Computed values

With RPBE on rescaled rev-vdW-DF2 geometries, we obtain for interstitial O in the subsurface of Al-terminated RuAl(100) (4 O adatoms per cell (5.6 nm⁻²), the most weakly bound one moved to its preferred subsurface site no deeper than 2.15 Å while the rest remain adsorbed) (remark: the same calculation in rev-vdW-DF2 missed its lab check on pure metals; metastable, as a structure with another adatom moved lies lower) an energy relative to O on the surface of 2.92 eV.